Simulation summary

With DFT (PBEsol), we obtain for cubic RuPtPdCu (F-43m) a lowest ω<sub>opt</sub>(Γ) (< 0 if imaginary) of 120.2 cm^-1.